Compound; System; Method; Remark; Result
scission of surface-bound CCHCH(O)CHCCC into surface-bound CCHCH(O)CHCC and a carbon adatom on Ru(101̄1); -; rev-vdW-DF2; not checked against measurements; reaction energy E_rxn, non-interacting separate adsorbates -0.81 eV
the reaction CH3CH2CH* → CH3CH2C* + H* on Ir(211); -; optB88-vdW//rev-vdW-DF2; not checked against measurements; reaction energy E_rxn, non-interacting separate adsorbates -0.49 eV
elementary step Mo(C₂H₅)F₄* + * → Mo(C₂H₄)F₄* + H* on Mo(110); -; RPBE//rev-vdW-DF2; this method puts whole depositions too far uphill; reaction energy E_rxn, non-interacting separate adsorbates -0.66 eV
amorphous SiO₂ with 4.1 OH per 100 Å² of surface; "reaction [C6H4N3]* + MoCl5 → Cl* + [C6H4N3]MoCl4 at a full inhibitor layer of benzotriazole (bound by benzotriazole + OH* → C6H4N3* + H2O; 2.1 per nm²), less one molecule per cell,, supercell area of 1.45 nm²"; r2SCAN+rVV10; "not checked against measurements; one patch of a glass that a learned potential made; the reference layer relaxed to a lower form; the slab has a lower form"; "reaction energy from the separated reactants to the adsorbed products -0.48 eV; ΔE_rxn (separated reactants → separated products) 0.59 eV"